Computed values

crystal & case & functional & remark & result \\
\hline
gaseous ZnCl2(NHMe2)⁻ & doublet, anion of: dichloro(dimethylamine)zinc & ωB97X-D3(BJ) & - & charge on the Zn atom from Hirshfeld population analysis (HPA) 0.04 e; Hirshfeld charge per Cl atom -0.51 e; Hirshfeld charge on the dimethylamine ligand -0.02 e; Hirshfeld spin on Zn 0.76; Hirshfeld atomic spin population of each Cl 0.07; Hirshfeld spin population on the dimethylamine ligand 0.1 \\
gaseous ZnMe(NiPr2)⁺ & doublet, cation of: (diisopropylamido)(methyl)zinc & ωB97X-D3(BJ) & - & charge on the Zn atom from Hirshfeld population analysis (HPA) 0.58 e; Hirshfeld fragment charge of the CH3 ligand -0.11 e; Hirshfeld charge on the diisopropylamido ligand 0.52 e; Hirshfeld spin on Zn 0.04; Hirshfeld spin population on the methyl ligand -0.01; Hirshfeld spin population on the diisopropylamido ligand 0.97 \\
gaseous ZnEt(OSiMe3) & name: ethyl(trimethylsiloxo)zinc & ωB97X-D3(BJ) & - & charge on the Zn atom from Hirshfeld population analysis (HPA) 0.56 e; Hirshfeld fragment charge of C2H5 -0.19 e; Hirshfeld charge on the trimethylsiloxo ligand -0.37 e \\
gaseous ZnEtI⁻ & doublet, anion of: ethyliodozinc & ωB97X-D3(BJ) & - & charge on the Zn atom from Hirshfeld population analysis (HPA) -0.02 e; Hirshfeld fragment charge of C2H5 -0.42 e; charge on the I atom from Hirshfeld population analysis (HPA) -0.55 e; Hirshfeld spin on Zn 0.73; ethyl group Hirshfeld spin population 0.17; Hirshfeld spin on I 0.10 \\
gaseous ZnMe(O2CH) & name: (formato)(methyl)zinc & ωB97X-D3(BJ) & - & charge on the Zn atom from Hirshfeld population analysis (HPA) 0.58 e; Hirshfeld fragment charge of the CH3 ligand -0.20 e; Hirshfeld charge on the formato ligand -0.38 e \\
gaseous ZnMe(OCH2CF3)⁻ & doublet, anion of: methyl(2,2,2-trifluoroethoxo)zinc & ωB97X-D3(BJ) & - & charge on the Zn atom from Hirshfeld population analysis (HPA) 0.03 e; Hirshfeld fragment charge of the CH3 ligand -0.39 e; Hirshfeld charge on the 2,2,2-trifluoroethoxo ligand -0.64 e; Hirshfeld spin on Zn 0.73; Hirshfeld spin population on the methyl ligand 0.15; Hirshfeld spin population on the 2,2,2-trifluoroethoxo ligand 0.12 \\
gaseous ZnEt(NMe2)⁻ & doublet, anion of: (dimethylamido)(ethyl)zinc & ωB97X-D3(BJ) & the ion is at best metastable & charge on the Zn atom from Hirshfeld population analysis (HPA) -0.01 e; Hirshfeld fragment charge of C2H5 -0.44 e; net Hirshfeld charge on the dimethylamide ligand -0.55 e; Hirshfeld spin on Zn 0.73; ethyl group Hirshfeld spin population 0.15; Hirshfeld α − β electron population of the N(CH₃)₂ fragment 0.12 \\
gaseous ZnCl(OMe)⁻ & doublet, anion of: chloro(methoxo)zinc & ωB97X-D3(BJ) & - & charge on the Zn atom from Hirshfeld population analysis (HPA) 0.05 e; charge on the Cl atom from Hirshfeld population analysis (HPA) -0.51 e; charge on the MeO ligand from Hirshfeld population analysis -0.54 e; Hirshfeld spin on Zn 0.84; Hirshfeld spin on Cl 0.09; Hirshfeld spin density on the methoxy group 0.07 \\